DFT results

crystal & symmetry & functional & volume [Å³/atom] \\
\hline
rhombohedral ordered Ga$_{0.5}$Al$_{0.5}$Sb$_{0.25}$As$_{0.75}$ & R3m & PET-MAD-S 1.6 (machine-learned potential) & 24.3 \\
cubic Nb$_{4}$C$_{3}$N & Pm-3m & rVV10 & 11.6 \\
orthorhombic InGa$_{2}$As$_{3}$ & Cmc2$_{1}$ & r2SCAN & 24.5 \\
In3P2Sb & P3m1 & PBEsol & 28.2 \\